Calculated properties

Formula & Space group & Case & Method & Substitution energy [eV] \\
\hline
Ca3PbF8 & P4/mmm, no. 123 & substitutional Au on the Pb site, sublattice concentration 1/4 & SevenNet-0 (machine-learned potential) & 4.79 \\
GeSi2 & P3m1, no. 156 & substitutional Ga on the Si site (next to 3 Ge and 1 Si), sublattice concentration 1/16 & LDA & 0.38 \\